Computed values

an extra Mo atom in amorphous Ta2O5, charge +5, Fermi level at mid-gap, mean over cells' lowest sites by DFT (r2SCAN) (remark: not checked against measurements; a learned potential made the glass) → dissolution energy relative to bulk Mo -1.95 eV, solution energy relative to a free molybdenum atom -7.57 eV
non-crystalline ZrO$_{2}$, one H2 molecule, lowest-energy interstitial site of one cell, centre 2.37 Å from the nearest pristine host atom, shortest contact with the host H···O 2.31 Å by rev-vdW-DF2 on r2SCAN+rVV10 geometries (remark: not checked against measurements; a learned potential made the glass; for the intact gas, which may also react with the glass) → incorporation energy E$_{inc}$ (free-gas reference, negative means bound) 0.13 eV
ruthenium aluminide (RuAl) [Pm$\bar{3}$m], substitutional silver impurity at the ruthenium site (Ag$_{\mathrm{Ru}}$), rich limits from the elemental reference phases or the onset of spontaneous vacancy formation, neglecting secondary compound phases by DFT (r2SCAN) (remark: not checked against measurements) → heat of solution of bulk silver at the Ru-rich limit 0.58 eV, heat of solution of bulk silver at the Al-rich limit -0.84 eV
hydrogenated a-SiCN containing 21 atom % H (Si$_{46}$N$_{32}$C$_{26}$H$_{28}$ supercell), one Ar atom, lowest-energy interstitial site of one cell, centre 2.08 Å from the nearest pristine host atom, shortest contact with the host Ar···H 2.59 Å by r2SCAN+rVV10 (remark: not checked against measurements; the glass is a bond-switching model; bonds of the glass change) → incorporation energy E$_{inc}$ (free-gas reference, negative means bound) -0.17 eV, solution-energy zero-point correction ΔE$_{ZPE}$ 0.01 eV
Ta$_{4}$N$_{3}$ [I4/mmm], nickel at an interstitial site (Ni$_{\mathrm{i}}$), atomically ordered alloy by RPBE on r2SCAN geometries (remark: not checked against measurements) → dissolution energy of Ni, referenced to bulk Ni 2.33 eV
porous OSG (SiCOH) network of composition Si$_{27}$C$_{18}$O$_{45}$H$_{54}$ with three Si atoms for every two methyl groups, one N2 molecule, lowest-energy interstitial site of one cell, centre 3.17 Å from the nearest pristine host atom, shortest contact with the host N···H 2.91 Å by r2SCAN+rVV10 (remark: not checked against measurements; the glass is a bond-switching model) → incorporation energy E$_{inc}$ (free-gas reference, negative means bound) -0.24 eV, solution-energy zero-point correction ΔE$_{ZPE}$ 0.02 eV
palladium (Pd) [Fm$\bar{3}$m], oxygen at an interstitial site (O$_{\mathrm{i}}$), most stable position, O coordination: 4 Pd, O source: O$_{2}$(g) by r2SCAN+rVV10 on rescaled r2SCAN geometries (remark: the same calculation in r2SCAN missed its lab check on heats of solution; run without spin, though r2SCAN would give the crystal moments) → solution energy without ZPE correction 0.49 eV, dissolution energy with r2SCAN zero-point correction 0.54 eV
Cu_i in amorphous In$_{2}$O$_{3}$, q = +1 e, Fermi level in mid-gap, arithmetic mean over the global-minimum sites of the cells by DD-PBE0 on r2SCAN geometries (remark: not checked against measurements; a learned potential made the glass; charge or spin leaves the guest in some cells; an electronic state is unsure) → solution energy relative to a free copper atom -3.86 eV
ditantalum nitride (Ta$_{2}$N) [P$\bar{3}$1m], F bound to the Ta vacancy, F coordinated by 3 Ta and 3 N, vacancy formation energy included, F from HF releasing H$_{2}$, removed Ta referenced to elemental Ta by PBEsol on rescaled r2SCAN geometries (remark: not checked against measurements) → solution energy without ZPE correction 2.82 eV, dissolution energy with r2SCAN zero-point correction 2.78 eV
amorphous SiOCN with 11 at.% H (Si$_{40}$O$_{40}$N$_{18}$C$_{10}$H$_{14}$ model), one CO molecule, lowest-energy interstitial site of one cell, centre 3.09 Å from the nearest pristine host atom, shortest contact with the host C···H 2.60 Å by r2SCAN on r2SCAN+rVV10 geometries (remark: not checked against measurements; the glass is a bond-switching model; for the intact gas, which may also react with the glass) → incorporation energy E$_{inc}$ (free-gas reference, negative means bound) -0.06 eV
cobalt disilicide (CoSi$_{2}$) [Fm$\bar{3}$m], copper at an interstitial site (Cu$_{\mathrm{i}}$) by PBEsol on r2SCAN geometries (remark: not checked against measurements; a lower, disordered structure isn't counted; it pushes an atom of Co off its site) → dissolution energy of Cu, referenced to bulk Cu 0.52 eV
TiSi2 [Fddd], La on Ti's site, rich limits set by the pure elements or spontaneous vacancies, ignoring other compounds by RPBE on r2SCAN geometries (remark: not checked against measurements) → heat of solution of bulk lanthanum at the Ti-rich limit 4.27 eV, heat of solution of bulk lanthanum at the Si-rich limit 2.72 eV
Co_i in amorphous HfSiO$_{4}$, q = -1 e, Fermi level in mid-gap, arithmetic mean over the global-minimum sites of the cells by DFT (r2SCAN) (remark: not checked against measurements; a learned potential made the glass) → dissolution energy relative to bulk Co 3.66 eV, solution energy relative to a free cobalt atom -0.97 eV
extra Na atom in organosilicate glass (SiCOH) whose bridges are one-quarter CH$_{2}$, q = +1 e, Fermi level in mid-gap, arithmetic mean over the global-minimum sites of the cells by HSE06 on r2SCAN geometries (remark: not checked against measurements; the glass is a bond-switching model) → solution energy relative to a free sodium atom -2.26 eV
Bi_i in amorphous Ta$_{2}$N, inserted into the largest voids, then relaxed, average over sites by DFT (r2SCAN) (remark: not checked against measurements; a learned potential made the glass; the glass settled further at some sites) → dissolution energy relative to bulk Bi 1.09 eV
diniobium nitride (Nb$_{2}$N) [P$\bar{3}$1m], hydrogen at an interstitial site (H$_{\mathrm{i}}$), lowest-energy site, H referenced to gas-phase H$_{2}$ by PBEsol on rescaled r2SCAN geometries (remark: not checked against measurements) → solution energy without ZPE correction -0.26 eV, dissolution energy with r2SCAN zero-point correction -0.24 eV
nickel monosilicide (NiSi) [Pnma], substitutional molybdenum impurity at the nickel site (Mo$_{\mathrm{Ni}}$), rich limits from the elemental reference phases or the onset of spontaneous vacancy formation, neglecting secondary compound phases by PBEsol on r2SCAN geometries (remark: not checked against measurements) → heat of solution of bulk molybdenum at the Ni-rich limit 1.62 eV, heat of solution of bulk molybdenum at the Si-rich limit 0.44 eV
hydrogenated amorphous silicon, with 10% H (modelled as H12Si108), one NH3 molecule, at one cell's lowest site, centred 2.37 Å from the nearest atom of the undisturbed glass, closest contact N to Si 2.13 Å by r2SCAN on r2SCAN+rVV10 geometries (remark: not checked against measurements; a learned potential made the glass) → incorporation energy E$_{inc}$ (free-gas reference, negative means bound) 0.12 eV
Sc-atom interstitial in amorphous SiCN:H film material with hydrogen concentration of 39 at.%, q = +1 e, Fermi level in mid-gap, arithmetic mean over the global-minimum sites of the cells by DFT (r2SCAN) (remark: not checked against measurements; the glass is a bond-switching model) → dissolution energy relative to bulk Sc -0.83 eV, solution energy relative to a free scandium atom -4.84 eV
tantalum hemicarbide (Ta$_{2}$C) [P$\bar{3}$m1], substitutional ruthenium impurity at the carbon site (Ru$_{\mathrm{C}}$), rich limits from the elemental reference phases or the onset of spontaneous vacancy formation, neglecting secondary compound phases by RPBE on r2SCAN geometries (remark: not checked against measurements) → heat of solution of bulk ruthenium at the Ta-rich limit 4.79 eV, heat of solution of bulk ruthenium at the C-rich limit 6.78 eV
nickel monoaluminide (NiAl) [Pm$\bar{3}$m], substitutional copper impurity at the aluminum site (Cu$_{\mathrm{Al}}$), rich limits from the elemental reference phases or the onset of spontaneous vacancy formation, neglecting secondary compound phases by optB86b-vdW on r2SCAN geometries (remark: not checked against measurements) → heat of solution of bulk copper at the Ni-rich limit -0.19 eV, heat of solution of bulk copper at the Al-rich limit 0.88 eV
Ru_i in amorphous Al$_{3}$O$_{3}$N, q = -1 e, Fermi level in mid-gap, arithmetic mean over the global-minimum sites of the cells by DFT (r2SCAN) (remark: not checked against measurements; a learned potential made the glass) → dissolution energy relative to bulk Ru 5.39 eV, solution energy relative to a free ruthenium atom -0.88 eV
Rh [Fm-3m], interstitial B, most stable site, B next to 6 Rh, B taken from B2H6 with release of H2 by PBEsol on rescaled r2SCAN geometries (remark: the same calculation in r2SCAN missed its lab check on heats of solution) → solution energy without ZPE correction -0.07 eV, dissolution energy with r2SCAN zero-point correction -0.39 eV
Na_i in amorphous Ta$_{3}$N$_{5}$, q = +1 e, Fermi level in mid-gap, arithmetic mean over the global-minimum sites of the cells by PBEsol on r2SCAN geometries (remark: not checked against measurements; a learned potential made the glass) → dissolution energy relative to bulk Na -2.52 eV, solution energy relative to a free sodium atom -3.67 eV